With r2SCAN, we obtain for a substitutional Se on the site of a threefold N with two Ga and one Al neighbours, near the SiO$_{2}$/polar Al$_{0.25}$Ga$_{0.75}$N interface (1.1 Å from the SiO$_{2}$/N-face Al$_{0.25}$Ga$_{0.75}$N(000$\bar{1}$) interface (interface 2), on the Al$_{0.25}$Ga$_{0.75}$N side) (remark: one site in one model; not checked against measurements) a passivation reaction energy (negative if exothermic) exchanging atoms with trigonal Se and N2 molecules (Fermi level at mid-gap of Al0.25Ga0.75N) of -0.41 eV.